Simulation summary

Calculations on Re$_{\mathrm{Zr}}$ in hexagonal Zr [#194] with r2SCAN meta-GGA yield a magnetic moment on the Re atom of 0 μB, an Ω$_{rel}$ of -12.1 Å^3 and a closest Re-Zr contact of 2.81 angstrom.